When CsKLiInCl₆ in #156 is calculated with PBEsol+D3, the harmonic mean of the directional hole effective masses is 1.782 m_0. We ran EV93 on magnesium mercury zinc selenide (MgHg₂ZnSe₄) in #111 and found that its harmonic mean of the directional hole effective masses is 0.237 m_0. When cesium lithium telluride (CsLiTe) in #187 is calculated with MGGAC (remark: doubtful), the harmonic mean of the directional hole effective masses is 0.974 m_0. We ran HLE17 on strontium zinc oxide (SrZnO₂) in #166 and found that its harmonic mean of the directional hole effective masses is 1.728 m_0.